decomposition of chemisorbed or physisorbed CH3NH to surface-bound CH3N and H on Al/Rh-terminated RhAl(110); rev-vdW-DF2 (remark: not checked against measurements); reaction energy (each species adsorbed separately): -0.23 eV
reaction Rh(cod)(Cp)* → Rh(cyclo[CCHCHCHCH])(cod)* + H* on Rh(111) precovered with 5.7 NH per nm², 1.57 nm² cell, cod: 1,5-cyclooctadiene; rev-vdW-DF2 (remark: this method missed its lab check on clean surfaces' barriers); activation barrier from the adsorbed reactant: 0.87 eV
amorphous mixed oxide of indium, gallium and zinc in the atomic proportions 1:3:2, O atom (bonded to 2 In and 2 Zn; 2.98 Å from the defect) at interstitial H (charge -1; as H on metal; nearest metals Zn at 1.7 Å, Zn at 2.1 Å, Ga at 2.5 Å, In at 3.2 Å and Zn at 3.4 Å); DFT (r2SCAN) (remark: not checked against measurements; a learned potential made the glass; usually not the lowest form at this charge; without the cell's charged background, about 0.2 eV higher per unit of positive charge; with the core hole its sign may differ); initial-state O 1s binding-energy shift (relative to its element's mean in the defect-free film): -0.16 eV; initial-state O 1s binding-energy shift (relative to the same atom without the defect): -0.22 eV
wurtzite AlN co-doped with In (16.7% of cation sites) and Gd (16.7% of cation sites), fully relaxed Al32In8Gd8N48 supercell, one special quasi-random structure; DFT (r2SCAN); longitudinal sound speed along c at open circuit: 7.60 km/s
a C dangling bond (backed by three Si) with added F near the interface of Al2O3 on 4H-SiC(0001), 1.0 Å into the 4H-SiC from interface 2, the C face, (000-1), of 4H-SiC against Al2O3; HISS (remark: one site in one model; the site was built around H, so may be tight; a lower structure may be missing; the passivant doesn't stay bonded at the defect; the defect moves or rebonds away from this site; not checked against measurements); binding energy (positive if bound) relative to a free F atom (charge -1 before and after): 4.86 eV
α-Al2O3, V_Al center, charge -2, spin 1/2, about C1 symmetry, nucleus: Al with 6 O at 1.83 to 1.95 Å, 1.87 Å from the atom with the most spin; DD-PBE0 on HSE06 geometries; quadrupole coupling eQVzz/h of ²⁷Al: -1.74 MHz; net spin on the atom (in its Voronoi cell): -0.007 electrons
NO adsorbed on Co/Si-terminated CoSi(100) precovered with 15.4 Si per nm², 1.17 nm² cell; RPBE//rev-vdW-DF2 (remark: the same calculation in rev-vdW-DF2 missed its lab check on clean surfaces; the surface itself rearranges); adsorption energy (negative if bound): -1.89 eV; change in adsorption energy from the clean surface (positive if weaker): 0.20 eV
amorphous Si3N4 with 4.3 NH2 and 4.3 NH per 100 Å² of surface, reaction Mo(CO)6 → Mo(CO)5* + CO, surface cell area 1.16 nm², p = 10 Pa; transition-state theory on r²SCAN+rVV10 (remark: this method missed its lab check on sticking probabilities; its edge-sharing tetrahedra may be unusually reactive; one patch of a glass that a learned potential made; the slab has a lower form); log10 of the net rate per site in s⁻¹, ignoring competing reactions (150 °C): -7.6; log10 of the net rate per site in s⁻¹, ignoring competing reactions (250 °C): -6.2; log10 of the net rate per site in s⁻¹, ignoring competing reactions (350 °C): -5.2; log10 of the net rate per site in s⁻¹, ignoring competing reactions (450 °C): -4.5
the gas-phase reaction Hf(CH3O)3Cp + Si(NH2)4 → Hf(NHSi(NH2)3)(CH3O)2Cp + CH3OH, second reactant: a molecular model of an amino group; surface modeled: silicon nitride; PW6B95-D3(BJ)//ωB97X-D3(BJ) (remark: not checked against measurements; the saddle lies below the separated products; another of the model's groups binds in the highest saddle, which may lie too low); activation enthalpy at 298 K (from separated reactants, singlet path): -5.7 kJ/mol
structural model 3 of SiO2 on (001)-oriented Si, Si atom (bonded to 3 O at 1.62 to 1.63 Å and 1 Si at 2.33 Å; 0.5 Å into the Si from the interface) in a stack; r²SCAN ΔSCF on HSE06 geometries (remark: atoms' shifts narrowly missed their lab check; one small model of the interface; the frozen core made Si's shifts 12% too large in test molecules); core-level Si 2p binding-energy shift (relative to the mean line inside the Si): 2.26 eV
O2/RuAl(110), clean surface, molecular adsorbate, areal density 1.00 nm⁻²; r²SCAN+rVV10 (remark: at best metastable, as a reacted form is lower in r2SCAN+rVV10); net Bader charge on the adsorbate: -0.80 e; work function change on adsorption: 0.36 eV; magnitude of the adsorbate's Hirshfeld spin moment: 0.02 μB
a single Mo adatom on Ti(0001) under 1.5% of biaxial tension; r²SCAN+rVV10 (remark: this method missed its lab check on metal adatoms; functionals disagree on its spin); adsorption energy from the free atom (negative if bound): -3.982 eV
Cu(111) carrying one adatom, reaction CuCl2* + N2H4(g) → CuCl2(N2H4)* at the added Cu atom (originally bonded to 3 Cu), surface area of 1.37 nm² per cell; r²SCAN+rVV10 (remark: not checked against measurements); reaction energy of the ligand's uptake: -1.33 eV
gas-phase protolysis Cu(iPr-amd) + HCl → CuCl + HiPr-amd, HiPr-amd: N,N'-diisopropylacetamidine, iPr-amd: N,N'-diisopropylacetamidinate; ωB97X-D3(BJ); Cu-Cl distance (new bond in the first product): 2.08 Å; Cu-Cl Mayer bond order (new bond in the first product): 0.94; Hirshfeld charge on the Cu in the first product: 0.42 e; H-N distance (new bond in the second product): 1.01 Å; H-N Mayer bond order (new bond in the second product): 0.98
added copper atom in amorphous SiOₓ at x = 1.75, midgap Fermi level; DD-PBE0 on r²SCAN geometries (remark: not checked against measurements; the glass is a bond-switching model); most stable charge state: 1 e
model native oxide of Cu: Cu2O(100), bridging OH coverage 5.6 per nm², reaction [C6H6N]* + HfCl4 → Cl* + [C6H6N]HfCl3 at a full inhibitor layer of aniline (bound by aniline + OH* → C6H6N* + H2O; 4.2 per nm²), less one molecule per cell,, surface cell area 1.43 nm², p = 10 Pa; transition-state theory on r²SCAN+rVV10 (remark: not checked against measurements; a surface atom is drawn up, over an unknown barrier; from a constrained structure, not a true saddle; the products lie above the transition state; with estimated vibrations); log10 of the prefactor of the reaction from the adsorbed state in s⁻¹ (250 °C): 13.1; log10 of the rate constant of the reaction from the adsorbed state in s⁻¹ (250 °C): 3.0